Computed values

Crystal; Space group; System; Functional; Remark; Result
InGaZnO4 in the amorphous state; -; "Ga atom (bonded to 5 O; 3.52 Å from the defect) at an O vacancy holding one H (charge +1; as H on metal; the missing O was bonded to 3 In and 1 Ga; nearest metals In at 2.2 Å, Ga at 2.3 Å, In at 2.3 Å, In at 2.7 Å and Ga at 3.6 Å)"; HSE06 on r2SCAN geometries; "such values missed their lab check; a learned potential made the glass"; ⁷¹Ga NMR quadrupolar coupling parameter C_Q -16.0 MHz
SiO2(101) (α-cristobalite) with a surface hydroxyl density of 4.9 nm⁻² in the form of single silanols; -; "etch step (*O)SiF3 + H2O(g) → *OH + SiF3(OH)(g) (H2O breaking the last Si-O back bond; once the site has reacted with 2 HF), lateral cell area of 1.63 nm²"; HSE06-D3(BJ)//r2SCAN+rVV10; not checked against measurements; "binding energy of the reactant on the surface before reaction (negative if bound) -0.62 eV; overall reaction energy, separated reactants to separated products 0.23 eV; ΔE_rxn (separated reactants → adsorbed products, before desorption) -0.30 eV; ΔE_des of the gaseous product 0.53 eV"
CF2CO adsorbed on the Ru(0001) surface; -; -; r2SCAN+rVV10//rev-vdW-DF2; the same calculation in rev-vdW-DF2 missed its lab check; "adsorption energy E_ads (negative = bound) -3.75 eV; energy of formation from H2O(g), CH4(g), HF(g) and H2(g) 3.57 eV"
SiMe3F adsorbed on bare Mo(110); -; undissociated, 0.89 molecules/nm²; vdW-DF2; at best metastable, as a reacted form is lower in r2SCAN+rVV10; shortest F_ads–Mo_surf bond distance 2.48 Å
Si(111) capped by a monolayer of H, one on each topmost Si; -; etch step (*Si)SiH(OH)2 + H(g) → *Si• + SiH2(OH)2(g) (H• breaking the last Si-Si back bond), lateral cell area of 1.15 nm²; RPBE//r2SCAN+rVV10; not checked against measurements; "overall reaction energy, separated reactants to separated products -1.42 eV; ΔE_rxn (separated reactants → adsorbed products, before desorption) -1.28 eV; ΔE_des of the gaseous product -0.14 eV"
Co single atom + V_S(top) in free-standing GaS monolayer; -; -; rev-vdW-DF2 on r2SCAN+rVV10 geometries; "not checked against measurements; leaving the opening costs more"; trans-sheet penetration energy barrier measured from the deepest adsorption or binding site 2.99 eV
wurtzite GaN; P63mc; Cr on Ga's site, in the growth that favours it most, with chemical potentials relative to the elements of -0.72 eV for Cr and -0.27 eV for Ga; r2SCAN with HSE06 band edges; "an unsure finite-size correction; not checked against measurements"; E_form at the VBM (q = +3) -0.96 eV
amorphous HfO2 with 6.7 OH groups/nm²; -; "surface O atom (bonded to H and 3 Hf; 3.2 Å below the adsorbate-free surface's top heavy atom) beside reacted HI (split into I (on Hf) and H (on O)), coverage 0.84 × 10¹⁴ cm⁻²"; PBEsol ΔSCF on r2SCAN+rVV10 geometries; "its lab check passed, but had no case like this; one small patch, and a learned potential made the glass; other products may be lower"; "O 1s binding energy (referenced to the vacuum level of the adsorbate-free surface, calibrated to one measured line) 536.64 eV; oxygen 1s core-electron binding energy shift (ΔCEBE) from the same level in the substrate 2.12 eV"
Mo(CO)3* → Mo(CO)2* + CO* on Si-terminated tetragonal MoSi2(112); -; -; optB88-vdW//rev-vdW-DF2; the same calculation in rev-vdW-DF2 missed its lab check; Ea from the adsorbed reactant 0.75 eV